Computed values

With DFT (r2SCAN), we obtain for Fe3CdAlB3 (Cmcm) a magnetic moment of 0.53 μB per atom. With DFT (PBEsol), we obtain for F<sub>6</sub>Na<sub>2</sub>Zr (Pmn2<sub>1</sub>) a magnetic moment of 0.00 μB per atom. Calculations on SrAlH4I (P-1) with r2SCAN+rVV10 yield a magnetic moment of 0.00 μB per atom. Calculations on BaIn<sub>2</sub>O<sub>4</sub> (P2/c) with DFT (r2SCAN) yield a magnetic moment of 0.00 μB per atom. Calculations on BrClCr (Cm) with r2SCAN+rVV10 yield a magnetic moment of 0.00 μB per atom. With DFT (r2SCAN), we obtain for EuO<sub>6</sub>RhSr<sub>3</sub> (R-3c) a magnetic moment of 0.00 μB per atom. Calculations on AlF<sub>5</sub>Sr (C2/c) with DFT (r2SCAN) yield a magnetic moment of 0.00 μB per atom. Calculations on Sn<sub>3</sub>Te<sub>4</sub> (R-3m) with r2SCAN+rVV10 yield a magnetic moment of 0.00 μB per atom. Calculations on BrClMg (P-3m1) with r2SCAN+rVV10 yield a magnetic moment of 0.00 μB per atom. With DFT (r2SCAN), we obtain for hexagonal LiTm2AsS2 (#194) (remark: 4f moments left out) a magnetic moment of 0.00 μB per atom. With DFT (r2SCAN), we obtain for β-SiZr a magnetic moment of 0.00 μB per atom. With r2SCAN+rVV10, we obtain for α-Hg<sub>2</sub>MoO<sub>4</sub> (C2/c) a magnetic moment of 0.00 μB per atom. Calculations on BiClO<sub>2</sub>Zn (P4/nmm) with r2SCAN+D4 yield a magnetic moment of 0.02 μB per atom. Calculations on I<sub>2</sub>OPa (R3m) with r2SCAN+rVV10 (remark: the magnetic order is undecided) yield a magnetic moment of 0.25 μB per atom. Calculations on BeH<sub>2</sub>O<sub>2</sub> (P-4m2) with r2SCAN+rVV10 yield a magnetic moment of 0.00 μB per atom. With r2SCAN+rVV10, we obtain for BrGaSe<sub>3</sub>Zn<sub>2</sub> (P1) a magnetic moment of 0.00 μB per atom.